Simulation summary

NiCu12Au3 intermetallic (P4/mmm, no. 123) / DFT-r2SCAN / imaginary dielectric function ε2 (interband only) at 3 eV: 7.6 / imaginary dielectric function ε2 (interband only) at 5 eV: 5.4
thallium copper actinium fluoride Tl2Cu3AcF12 (R-3m, no. 166) / DFT-r2SCAN / volume per atom: 14.9 Å3/atom
GdCrSO6 (P-31c, no. 163) / r2SCAN+U / effective mass of electrons: 6.40 m0
D019 LaAl3 / DFT-r2SCAN / imaginary dielectric function ε2 (interband only) at 3 eV: 14 / imaginary dielectric function ε2 (interband only) at 5 eV: 9.5
Sc5Ag4Ga intermetallic (P4/mmm, no. 123) / DFT-r2SCAN / hyperbolic bandwidth: 0.00 eV / average interband contribution to Im(ε) in the 800–2500 nm range: 22
La2Au3Sn (Pmm2) / DFT-r2SCAN / electronic density of states N(EF) with SO coupling: 0.54 per eV per atom
copper mercury aluminum selenide CuHg2AlSe4 (I-4, no. 82) / r2SCAN+rVV10 / energy separation between the two highest valence bands: 0.00 eV
yttrium ruthenium copper carbide Y2RuCuC (P4/mmm, no. 123) / DFT-r2SCAN / dNN(Ru–C): 1.92 angstrom / dNN(Y–C): 2.46 angstrom / dNN(Y–Cu): 3.13 angstrom
AuSb2Se (C2/m, no. 12) / DFT-r2SCAN / 400–700 nm absorption cross section per volume of a sphere in water in the small-particle limit: 8.5 μm²/μm³ / 700–1350 nm absorption cross section per volume of a sphere in water in the small-particle limit: 1.4 μm²/μm³
C14H26N4O8S (P1, no. 1) / r2SCAN+rVV10 / volume per atom: 8.7 Å3/atom
Sr2Pd2GaAl (Ibam) / DFT-r2SCAN / electronic density of states at the Fermi level N(EF): 0.56 per eV per atom
RbAgCoBr4 (P21/m) / r2SCAN+U+rVV10 / number of 4p electrons per rubidium atom in filled states: 6.0 / Rb 4p-band center vs. VBM (occupied states): -9.95 eV / number of 4d electrons per silver atom in filled states: 9.9 / Ag 4d-band center vs. VBM (occupied states): -2.00 eV / number of 3d electrons per cobalt atom in filled states: 7.3 / Co 3d-band center vs. VBM (occupied states): -3.55 eV
Hf2Zn2Sn intermetallic (Cmmm, no. 65) / DFT-r2SCAN / ρλ along the worst axis: 19.3 ×10⁻¹⁶ Ω m²
francium radium niobium sulfide FrRaNbS4 (P2_1/m, no. 11) / r2SCAN+rVV10 / ΔE_hull: 0.0 meV atom⁻¹ / ρ: 4.82 g/cm³ / energy of formation including the spin-orbit interaction: -1.659 eV/atom
barium silver selenide BaAg2Se2 (I4_1/amd, no. 141) / r2SCAN+rVV10 shifted to the HSE06 gap / direct absorption onset at α = 1 μm⁻¹: 2.91 eV / theoretical blueshift of the absorption onset from the bandgap: 0.11 eV / direct absorption onset at α = 10 μm⁻¹: 3.38 eV / direct absorption coefficient at 589 nm: 0.00 per μm / ideal solar cell efficiency for a 0.5 μm thick absorber with direct absorption only: 5.3 %
La2NiCu3Sn4 (P-4m2) / DFT-r2SCAN / imaginary dielectric function ε2 (interband only) at 3 eV: 12 / imaginary dielectric function ε2 (interband only) at 5 eV: 8.8